Calculations on stibnite-type BiSbSe₃ with r2SCAN and r2SCAN+rVV10 yield a wavenumber of the highest-lying longitudinal polar phonon of 222 cm^-1.
Calculations on SrCa5Se6 (C2/m) with r2SCAN+rVV10 yield an rms atomic displacement of strontium per Cartesian direction at 0 K of 0.042 Å, an rms atomic displacement of calcium per Cartesian direction at 0 K of 0.052 Å and an rms atomic displacement of selenium per Cartesian direction at 0 K of 0.043 Å.
With r2SCAN+rVV10, we obtain for BaYCuSe3 (Cmcm) (at 600 K) an ω at 50% κph accumulation of 44 cm^-1 and an ω at 90% κph accumulation of 128 cm^-1.
With r2SCAN+rVV10, we obtain for elpasolite cesium sodium lanthanum bromide a dNN(Na–Br) of 2.83 Å, a dNN(La–Br) of 2.90 Å and a dNN(Cs–Br) of 4.05 Å.
With r2SCAN, we obtain for chalcopyrite BeSiP₂ a Fröhlich α for holes of 0.15 and a dimensionless Fröhlich coupling strength for conduction electrons of 0.12.
With r2SCAN+rVV10 and r2SCAN, we obtain for orthorhombic cadmium zinc selenide Cd₂ZnSe₃ (Imm2, no. 44) an electron polaron coupling constant α of 0.370, an electron polaron binding energy of 10 meV, a m*_pol (electron) of 0.11 m0, an αh of 0.824, a h⁺ polaron binding energy of 22 meV and a mean longitudinal optical phonon energy of 27 meV.
Calculations on RbFe(SO4)2 (P-3) with r2SCAN+U yield a net magnetization of 0.00 μ_B/atom.
Calculations on AlAsO4 (P3121) with r2SCAN yield a hole Fröhlich mass of 8.4 m0 and an electron Fröhlich mass of 0.51 m0.